r2SCAN with HSE06 band edges predicts that the Ta_Mg defect in magnesium aluminate spinel (Fd-3m) (remark: spin-orbit coupling matters here, and is left out; less sure for a partly filled d or f shell; an unsure finite-size correction; the host's gap may be too narrow) has a transition level above valence band (+3/+2) of 3.80 eV and a transition level below conduction band (+3/+2) of 3.39 eV. optB88-vdW//rev-vdW-DF2 predicts that Ni(CH₃N(CH₂)CH₂CH₂N(CH₃)CH₃)Cl₂/Ni₂Al₃(10-11) (Al-terminated) (remark: the same calculation in rev-vdW-DF2 missed its lab check) has a formation energy (against Ni(s), CH4(g), NH3(g), HCl(g) and H2(g)) of -0.01 eV. r2SCAN on HSE06 geometries gives Sn on Ga's site next to interstitial H in zinc-blende GaAs (F-43m) (charge +1, spin 1/2, about C3v symmetry) (remark: this charge is never the stable one) a net spin on all the As atoms of 0.41 electrons, a net spin on all the Ga atoms of 0.14 electrons, a net spin on all the H atoms of 0.14 electrons and a net spin on all the Sn atoms of 0.31 electrons. DD-r2SCAN gives the Pᵢ defect in InP (indium phosphide) (N↑ − N↓ equivalent to 1 μB at q = 0 and 0 μB at q = -1) (remark: such values missed their lab check) a relaxation energy (charge 0, from the geometry of charge -1) of 0.33 eV, a Huang Rhys factor (charge 0, from the geometry of charge -1) of 39, an effective phonon energy (charge 0, along the 0/-1 configuration coordinate) of 8 meV, a relaxation energy (charge -1, from the geometry of charge 0) of 0.32 eV, a Huang Rhys factor (charge -1, from the geometry of charge 0) of 25 and an effective phonon energy (charge -1, along the 0/-1 configuration coordinate) of 12 meV. hybrid DFT (HSE06) predicts that a Ga vacancy near the interface of HfO2 on GaN(0001) (1.6 Å into the GaN from interface 2, the N face, (000-1), of GaN against HfO2, at a site bonded to 4 N) (remark: one site in one model; includes a wider rearrangement of the stack; not converged with the cell's size; this method missed its lab check; includes rebonding) has a vertical level above valence band of GaN (charge +1 to 0) of 3.13 eV, a relaxation energy after the vertical transition (charge +1 to 0) of 1.24 eV, a vertical level above valence band of GaN (charge 0 to +1) of 0.79 eV, a relaxation energy after the vertical transition (charge 0 to +1) of 1.10 eV and a mass-weighted displacement ΔQ between the charge states (+1/0) of 4.8 amu^½ Å. transition-state theory on r2SCAN+rVV10 predicts that the reaction Si-O + HCl → Si-Cl + H-O of one molecule with one Si-O bond in amorphous SiO2 of ordinary density, built by bond switching (at one 1.62 Å bond picked for a low transition state, with the attacked Si bonded to 4 O, and the leaving O to 2 Si at an angle of 122° to the bond) (remark: not checked against measurements; the glass is a bond-switching model; the attacked bond doesn't fully break; no tunnelling or back reaction) has a log10 of the prefactor in s⁻¹ (including the zero-point term, 900 °C) of 12.7. TASK predicts that Hf on Si's site near the interface of SiO2 on Si(001) (model 3) (1.7 Å into the amorphous SiO2 from interface 2, at a site bonded to 4 O) (remark: one site in one model; shallow levels aren't counted) has a stable charge across the gap of Si of 0.00 e. HSE06 (partly with r2SCAN force constants) + T-matrix gives the Pt_Si defect in beta-silicon nitride (charge state -4, Pt relaxed off-center) (remark: not checked against measurements; the defect's scattering is probably a little low; a charged defect's resonance can depend on the cell's size; this method makes the pure crystal's conductivity far too high) a lowest resonant phonon-scattering frequency (sharp or broad, from the scattering phase shifts) of 2.3 THz. hybrid DFT (HSE06) gives a Si vacancy near the interface of SiO2 on 4H-SiC(1-100) (1.0 Å into the 4H-SiC from interface 1, at a site bonded to 3 C + 1 O) (remark: one site in one model; its rebonding leaves an atom further out short of a bond) a net spin moment (charge state -4) of 0.00 μB and a shortest distance across the vacancy, C-C (charge state -4) of 3.22 Å. ωB97M-V/SMD//B3LYP-D4 with 12 explicit outer waters gives [MnI(H₂O)₅]⁺ in aqueous solution (sextet state, octahedral geometry) a total intrinsic atomic orbital charge on the outer waters of 0.36 e. hybrid DFT (HSE06) gives the Rh_Mg defect in ordered Mg₀.₁₂₅Zn₀.₈₇₅Se (F-43m) (alloy with ordered site occupancies) a distance from the Rh atom to its nearest neighbour, Se (charge +1) of 2.39 Å, a displacement of the Rh atom from the lattice site (charge +1) of 0.05 Å, a distance from the Rh atom to its nearest neighbour, Se (charge 0) of 2.48 Å, a displacement of the Rh atom from the lattice site (charge 0) of 0.01 Å, a distance from the Rh atom to its nearest neighbour, Se (charge -1) of 2.50 Å and a displacement of the Rh atom from the lattice site (charge -1) of 0.22 Å. DFT (r2SCAN) gives a Zn atom (bonded to 4 O; 3.67 Å from the defect) at interstitial H (charge -1; as H on metal; nearest metals Zn at 1.7 Å, Zn at 1.7 Å, Ga at 2.6 Å, Ga at 3.0 Å and Zn at 3.6 Å) in amorphous 1:3:2 indium-gallium-zinc oxide (remark: not checked against measurements; a learned potential made the glass; usually not the lowest form at this charge; without the cell's charged background, about 0.2 eV higher per unit of positive charge; with the core hole its sign may differ) an initial-state Zn 1s binding-energy shift (relative to its element's mean in the defect-free film) of 0.05 eV and an initial-state Zn 1s binding-energy shift (relative to the same atom without the defect) of 0.09 eV.